DFT results

| crystal | symmetry | system | functional | remark | result |
|---|---|---|---|---|---|
| Mo2SeSTe2 | - | sheet | PET-OMAD-S (machine-learned potential) | doubtful: the cell and its end members may not have kept one structure | ΔE_mix vs. isostructural 2D MoSTe and 2D MoSeTe -1.892 meV per atom |
| D022 VNi3 | I4/mmm | (100) surface, 8.7 Å film | PBEsol | - | density of states within about 0.2 eV of the Fermi energy 1.116 states/eV per atom |
| Mn2FeNi(110) surface | #99 | 3.5 Å thick layer | PBEsol | - | magnetization M 2.75 μB/atom |
| ZnAl2(001) surface | #71 | 4.2 Å thick layer | PBE+D3 | - | electron work function 4.29 eV |
| TaNbAsP(100) surface | #44 | 8.4 Å thick layer | PBE | doubtful: it includes the strain energy of another functional's geometry | surface energy γ 2.38 J m-2 |
| TaWS4 | #187 | Cl_S center (next to 3 Ta), doped with 6.25% chlorine | LDA | - | density of states within about 0.4 eV of the Fermi energy 0.254 states/eV per atom |
| HgZnSeTe(11-20) surface | #156 | 6.4 Å thick layer | r2SCAN+D4 | - | VBM depth below vacuum 5.62 eV |
| CdHfO3 | #12 | - | PBEsol | doubtful | average nearest-neighbor distance ⟨dNN⟩ 2.065 Å; length of lattice vector a 12.01 Å |
| hexagonal close-packed Ti(10-10) surface | - | 10.1 Å thick layer | LDA | - | density of states within about 0.2 eV of the Fermi energy 1.618 states/eV per atom |
| SnSi3Ge4 | #38 | Bi_Ge center (next to 2 Si and 2 Sn), 1/16 substitution | LDA | - | calculated E_LUMO − E_HOMO 0.000 eV |
| Ge2Sb4Se3Te5 | - | V_Sb⁰ center (site 2 of 4) in a sheet, supercell of 28 atoms | SCAN | doubtful | electron work function 5.80 eV |
| Ti2AlC MAX phase | P63/mmc | (11-20) surface, 6.1 Å film | optB88-vdW | - | density of states within about 0.2 eV of the Fermi energy 0.716 states/eV per atom |